Calculated properties

clean molybdenum (110) surface, reaction Mo(NtBu)2(NMe2)2 → Mo(NtBu)2(NMe2)* + NMe2* (Mo(NtBu)2(NMe2)2 = bis(tert-butylimido)bis(dimethylamido)molybdenum) at a full inhibitor layer of (dimethylamino)trimethylsilane (bound by SiMe3(NMe2) → SiC5H14N* + ½ H2; 2.0 per nm²), 1.54 nm² cell by optB88-vdW//r²SCAN+rVV10 (remark: not checked against measurements; a product has no bond to the surface, and might desorb; the inhibitors move aside, over an unknown barrier) → ΔE, separated reactants → adsorbed products -0.26 eV
vitreous HfSiO4, reaction Si-O + H2 → Si-H + H-O of one molecule with one Si-O bond, at one 1.62 Å bond picked for a low transition state, with the attacked Si bonded to 4 O, and the leaving O to 1 Si and 2 Hf at angles of 98° and 155° to the bond by r²SCAN on r²SCAN+rVV10 geometries (remark: the same calculation in r2SCAN+rVV10 missed its lab check on reaction energies; a learned potential made the glass; other bonds change too; the search is unsure in glasses with a metal; the attacked bond doesn't fully break) → energy of the product minus that of the free molecule plus the empty glass 0.87 eV
reaction SiH3N(CH3)2* → N(CH3)2* + SiH3* on Si/Ti-terminated C54-TiSi2(131) (axes a < b < c) by RPBE//rev-vdW-DF2 (remark: not checked against measurements) → ΔE_rxn (species adsorbed separately) -0.73 eV
dissociation of adsorbed CH3CH2CH2 into adsorbed CH3CH2CH and H on the N/Ti-terminated TiN(100) surface by r²SCAN+rVV10//rev-vdW-DF2 (remark: not checked against measurements) → ΔE_rxn (species adsorbed separately) 1.37 eV
reaction Al(Cp)* → Al* + (Cp)* on Al/Ir-terminated IrAl(110) by optB88-vdW//rev-vdW-DF2 (remark: this method puts whole depositions too far uphill) → ΔE_rxn (species adsorbed separately) 0.60 eV
amorphous SiBCN with 8 at.% H (Si28B24N54C8H10 model), reaction Si-C + H2O → Si-OH + H-C of one molecule with one Si-C bond, at one 2.01 Å bond picked as typical, with the attacked Si bonded to 2 N and 2 C, and the leaving C to 4 Si at angles of 91°, 115° and 117° to the bond by r²SCAN+rVV10 (remark: this method missed its lab check on reaction energies; the glass is a bond-switching model; other bonds change too; this glass's gap and easiest reactions may be those of defects) → energy of the product minus that of the free molecule plus the empty glass 1.23 eV
OH-terminated amorphous SiO2 (4.1 OH nm⁻²), reaction [C4H10O2Si]H* + MoO2Cl2 → [C4H10O2Si]MoO2Cl* + HCl at a full inhibitor layer of butyltrihydroxysilane (bound by Si(nBu)(OH)3 + H* → SiC4H11O2* + H2O; 2.8 per nm²), less one molecule per cell,, 1.45 nm² cell by HSE06-D3(BJ)//r²SCAN+rVV10 (remark: not checked against measurements; one patch of a glass that a learned potential made; the separated products may be too high; the slab has a lower form) → overall energy change of reaction from isolated reactants to isolated products -0.34 eV
amorphous HfO2 with 6.7 OH per nm², reaction O-[C3H9Si]* + Hf(NMe2)4 → O-Hf(NMe2)3* + [C3H9Si]NMe2 (Hf(NMe2)4 = tetrakis(dimethylamido)hafnium) at a full inhibitor layer of (diethylamino)trimethylsilane (bound by SiMe3(NEt2) + H* → SiC3H9* + C4H11N; 2.5 per nm²), 1.19 nm² cell by rev-vdW-DF2//r²SCAN+rVV10 (remark: not checked against measurements; one patch of a glass that a learned potential made; other bonds change too) → ΔE, separated reactants → adsorbed products -0.11 eV, overall energy change of reaction from isolated reactants to isolated products -0.10 eV